Simulation summary

compound; symmetry; system; theory; remark; result
InHg2AgSe4; I-42m, no. 121; -; PET-MAD-S 1.6 (machine-learned potential); -; bulk modulus B0 47 GPa
HgCd4STe4; R3m, no. 160; -; Stillinger-Weber (force field); -; lowest zone-center optical phonon frequency (negative if imaginary) 29.07 cm-1
Al3Rh2Mn; P4/mmm, no. 123; ε_biax = +3% in the (110) plane, all other strains zero; MACE-MPA-0 (machine-learned potential); -; "E_strained − E_unstrained 22.00 meV/atom; average in-plane stress (tensile positive) 8.218 GPa"
NiHf6Ge2; P-62m, no. 189; [0001] axis strained uniaxially by -0.5%; DFT-PBEsol; -; volume 18 Å^3/atom
Pb2Cd2S3Te; Cm; -; DFT-r2SCAN; "doubtful: this method may have relaxed the cell to another structure than the given one; without LO-TO splitting"; ω_max(Γ) 232 cm-1
Zn4TeS3; P63mc, no. 186; -; DFT-PBEsol; -; "transverse elastic wave velocity in the polycrystal 2.523 km/s; Debye temperature from elastic constants 303.5 K"
InZnTiHf; P4mm, no. 99; (001) biaxial strain, ε = +2.4%; r²SCAN+SOC; -; volume 18 Å^3/atom
TiPbLa2O6; R-3, no. 148; -; MACE-MPA-0 (machine-learned potential); -; "G_Hill 39.16 GPa; isotropic Young's modulus in the Voigt–Reuss–Hill (VRH) scheme 103.5 GPa; elastic modulus C11 216.8 GPa; elastic modulus C12 116.5 GPa; elastic modulus C13 44.47 GPa; elastic modulus C33 110.5 GPa"
LiNiRhTa; I-4m2, no. 119; -; r²SCAN+rVV10; -; ΔHf -0.3 eV per atom
tetragonal barium peroxide; -; (110) biaxial strain, ε = -3%; PET-OMat-S (machine-learned potential); -; "E_strained − E_unstrained 14.49 meV/atom; average in-plane stress (tensile positive) -4.979 GPa"
AlZr2; I4/mcm, no. 140; [100] axis strained uniaxially by +4.5%; DFT-PBEsol; without LO-TO splitting; ω_max(Γ) 395 cm-1
CaGeF4; Amm2, no. 38; -; PET-MAD-S 1.6 (machine-learned potential); -; lowest zone-center optical phonon frequency (negative if imaginary) 103.2 cm-1
TiWTa2C4; Cmmm, no. 65; -; DFT-r2SCAN; -; "a-axis length 6.235 Å; b-axis lattice constant 8.799 Å; unit-cell parameter c 3.114 Å; density ρ 12.47 g/cm³; average nearest-neighbour interatomic distance 2.196 Å"
In2SrI4; C2/m, no. 12; -; DD-r²SCANH+SOC; -; calculated smallest direct gap 3.740 eV
KVCl6; F-43m; -; DFT-HSE06; -; calculated band gap 2.0 eV
Pt2FeMn; I-4m2, no. 119; -; DFT-HSE06; -; magnetic moment 0.2 μ_B/atom
TaTiMg2N4; P2/m, no. 10; -; DFT-PBEsol; without LO-TO splitting; ω_max(Γ) 698 cm-1
Pt2Pd2Mg; Immm; -; DFT-PBEsol; -; volume 15 Å^3/atom
SeF4 (selenium tetrafluoride); P21, no. 4; under an applied pressure of 2 GPa; rVV10; doubtful; volume 14 Å^3/atom
Zn4BeSe4Te; Imm2, no. 44; -; DFT-r2SCAN; doubtful; hole effective mass mh* harmonically averaged over directions 0.342 mₑ
In2Ca2I5Cl; Amm2, no. 38; -; DFT-PBEsol; -; "mean electronic dielectric constant ε∞ 5.179; directionally averaged long-wavelength refractive index 2.276"
ZnCdBe2Te4; P3m1, no. 156; -; HISS+SOC; -; lowest zone-center optical phonon frequency (negative if imaginary) 32.21 cm-1
Co3Ir3MoTi; P-4m2, no. 115; -; SevenNet-0 (machine-learned potential); -; bulk modulus B0 229 GPa
MgCu2SnS4; P-42m; -; DFT-r2SCAN; -; ΔHf -0.7 eV per atom